Q: What does a collision-limit estimate on r2SCAN-D4//PBE0-D3(BJ) with Lindemann falloff give for the gas-phase reaction CO → C + O (remark: not checked against measurements)?
A: The log10 of an upper bound on the rate constant in s⁻¹ (300 °C, in 100 Pa of N2) is -89.1.

Q: What does r2SCAN with a full core hole give for an O atom (neighbours Zn at 1.99 Å (which has 4 O), Zn at 2.00 Å (4 O), Ga at 2.06 Å (5 O), In at 2.25 Å (5 O); 2.3 Å from the defect) at an O vacancy (charge +2; the missing O was bonded to 1 In, 1 Ga and 2 Zn; nearest metals Zn at 1.8 Å, Zn at 1.8 Å, Ga at 2.7 Å, In at 3.0 Å and Zn at 3.0 Å) in non-crystalline InGaZnO4 formed by cooling at 3 kelvin per picosecond (1 eV broadening, energies calibrated against the measured ZnO peak) (remark: not checked against measurements; a learned potential made the glass; includes a lasting rearrangement of the glass)?
A: The peak cross-section of the O K-edge absorption (1st of 3 peaks) is 1.14 Mb, the peak cross-section of the O K-edge absorption (2nd of 3 peaks) is 0.97 Mb and the peak cross-section of the O K-edge absorption (3rd of 3 peaks) is 0.51 Mb.

Task: estimate the rev-vdW-DF2 result for the dissociation step *CCHC(O)CHCCHC → *CCHCCHCO + *CHC on the (0001) facet of Ru (remark: this method missed its lab check).
Answer: activation barrier from the adsorbed reactant 1.15 eV

Task: estimate the rev-vdW-DF2 result for the intermediate structure of parallel bilayer MoS2 halfway between the AbA BcB and AbA CaC configurations (under a normal load of 0.5 GPa, stacking sequence read from the bottom, uppercase = anion) (remark: not checked against measurements; sensitive to the choice of valence shells).
Answer: energy (enthalpy) relative to AbA BcB stacking 19.35 meV per unit cell and interlayer spacing between the facing atomic planes 3.077 Å

Task: estimate the DFT-r2SCAN result for an O atom (bonded to 3 In and 1 Zn; 2.63 Å from the defect) at interstitial H (charge -1; as H on metal; nearest metals In at 1.8 Å, Zn at 2.2 Å, Zn at 2.5 Å, Zn at 3.2 Å and In at 3.3 Å) in amorphous indium gallium zinc oxide with an atomic ratio of In:Ga:Zn = 5:1:6 (remark: not checked against measurements; a learned potential made the glass; usually not the lowest form at this charge; without the cell's charged background, about 0.2 eV higher per unit of positive charge; with the core hole its sign may differ).
Answer: initial-state O 1s binding-energy shift (relative to its element's mean in the defect-free film) -0.24 eV and initial-state O 1s binding-energy shift (relative to the same atom without the defect) -0.05 eV

Task: estimate the transition-state theory on optB88-vdW//r2SCAN+rVV10 result for the reaction [C6H6N]* + HfCp2Cl2 → Cl* + [C6H6N]Hf(C5H5)2Cl (HfCp2Cl2 = dichlorobis(cyclopentadienyl)hafnium) at a full inhibitor layer of aniline (bound by aniline + OH* → C6H6N* + H2O; 4.2 per nm²), less one molecule per cell, on amorphous HfO2 with 6.7 OH per nm² (1.19 nm² cell, gas at 10 Pa) (remark: not checked against measurements; from a constrained structure, not a true saddle; one patch of a glass that a learned potential made; with estimated vibrations).
Answer: log10 of the net rate per site in s⁻¹, ignoring competing reactions (150 °C) -11.9, log10 of the net rate per site in s⁻¹, ignoring competing reactions (250 °C) -9.7 and log10 of the net rate per site in s⁻¹, ignoring competing reactions (350 °C) -8.2

Task: estimate the PBEsol on HSE06 geometries result for a Si-site vacancy paired with an interstitial H atom in sinoite (Si2N2O) (charge -2, spin 1/2, about C1 symmetry, nucleus: O with 2 Si at 1.62 to 1.63 Å, 2.7 Å from the atom with the most spin).
Answer: isotropic ¹⁷O hyperfine coupling a -1.72 MHz, axial ¹⁷O hyperfine coupling b (A∥ = a + 2b) -1.71 MHz, quadrupole coupling eQVzz/h of ¹⁷O -4.94 MHz and net spin on the atom (in its Voronoi cell) 0.009 electrons

Task: estimate the r2SCAN+rVV10 result for AlMe3 adsorbed on fluorinated bixbyite In2O3(111), with 3.4 bridging F per nm² (coverage 0.56 per nm², reacted: split into AlC2H6 (on F) and CH3 (on O), 1 Al-C bond opened) (remark: not checked against measurements; electrons probably enter the slab's conduction band, so it's sensitive to the cell and method; counts from the monomer, though the vapour can be largely dimers; other products may be lower).
Answer: reactive adsorption energy from the gas (negative if exothermic) -2.34 eV